Computed values

PBEsol ΔSCF on r²SCAN+rVV10 geometries gives a Cl atom (bonded to 2 Al of the surface) of reacted AlCl3 (split into AlCl2 (on Al and N) and Cl (on Al)) on clean AlN(10-10) surface (coverage 1.08 per nm²) (remark: its lab check passed, but had no case like this; other products may be lower) a Cl 2p3/2 core-electron binding energy (CEBE) from the adsorbate-free substrate's vacuum level on a scale anchored to one measured line of 203.76 eV. RPBE-D3//r²SCAN+rVV10 predicts that Hf(NEt2)4 adsorbed on Si(100)-(2×1), with one OH and one H on each dimer, and every OH on the same side of the row (coverage 0.42 per nm², intact) (remark: not checked against measurements; at best metastable, as a reacted form is lower in r2SCAN+rVV10) has a ΔE_ads (negative means binding) of -0.93 eV. r²SCAN+rVV10 with HSE06 band edges predicts that a W_i center in zinc blende indium arsenide (F-43m) (remark: a lower state may be missing; a further charge may be stable; this method missed its lab check) has a most positive stable charge state of 3 e and a minimum stable charge state of 1 e. B2GP-PLYP-D3(BJ)//ωB97X-D3(BJ) predicts that the splitting of a free SbCl2Br molecule into neutral SbCl2 and Br fragments (remark: not checked against measurements) has a bond cleavage energy at 0 K of 2.79 eV.